Calculated properties

Crystal	System	Theory	Remark	IR intensity per cell with the field normal to the surface [km/mol]
Si$_{0.5}$Ge$_{0.5}$(001)-(2×1) with all other surface sites capped by H	band of the rock of GeH3 bonded to Si (mixed with the motion of the slab's own bonds; 4 modes per cell) at the reacting site after the step Ge2H6(g) → GeH3* + GeH3* (at the two atoms of one dimer (bare Si and bare Si)), cell area 2.5 nm²	r2SCAN+rVV10	not checked against measurements; the product may have lower forms	0.8